* K₃Sc₃PaS₈ (potassium scandium protactinium sulfide) (space group R-3m): r2SCAN+rVV10 in-plane (ab) electron effective mass 0.99 m_e, electron effective mass along [001] 0.98 m_e
* Zn₂MnTa₂O₈ (zinc manganese tantalum oxide) (space group C2/c): r2SCAN+U conduction-band effective mass at 14° from the c axis 2.3 m_e, mn* at 14° to the bc-plane normal 7.2 m_e, electron effective mass along the b axis 14 m_e